- cubic WN2 [No. 227], +3% uniaxial strain along [001]: PBE (remark: doubtful: the result may have an error that comes from the set-up or the analysis) me* 0.16 m_e
- trigonal Zn2CaP2 [No. 164], -1% biaxial strain in the (0001) plane: SCAN me* 0.34 m_e
- trigonal Zn3Cd2Mg3O8 [No. 156]: PBE me* 0.19 m_e
- monoclinic VTiHf2O8 [No. 8]: r2SCAN (remark: doubtful) me* 3.74 m_e
- zincblende AlAs, +0.8% biaxial strain in the (110) plane: PBE (remark: doubtful) me* 0.33 m_e [experimental value: unstrained AlAs (F-43m): electron mass = 0.34 m_e (300 K, density-of-states, per valley)]
- hexagonal ordered Ge1.5Si1.5N4 [No. 174], +2% uniaxial strain along [0001]: PBE+D3(BJ) me* 0.40 m_e
- orthorhombic TaBiBa2O6 [No. 38], on the lattice of Pb2BiTaO6: PBEsol me* 1.04 m_e
- monoclinic LiBO2, -1.5% uniaxial strain along [001]: revPBE+D3 (remark: doubtful) me* 0.64 m_e
- rhombohedral ordered Bi2S1.5Te1.5 [No. 160], -0.5% biaxial strain in the (0001) plane: PBE+D3(BJ) me* 0.22 m_e
- trigonal ordered MoS0.25Se1.75 [No. 156], +1% biaxial strain in the (0001) plane, other dimensions held: PBE+D3(BJ) (remark: doubtful) me* 0.71 m_e
- monoclinic ordered Ga0.5In1.5O3 [No. 6], +3% uniaxial strain along [100], other dimensions held: PBEsol me* 0.14 m_e
- InF3 [Pm-3m], -2.4% biaxial strain in the (001) plane: r2SCAN me* 0.44 m_e
- tetragonal TiZr2HfO8 [No. 115]: PBEsol+U (remark: doubtful) me* 1.70 m_e
- orthorhombic TiCaO2Cl2 [No. 25]: LDA (remark: doubtful) me* 1.01 m_e
- rhombohedral In2Sc2YN5 [No. 160], R3m order with 12% unlike pairs: PBEsol me* 0.50 m_e
- cubic perovskite NbAgO3: AM05 me* 0.37 m_e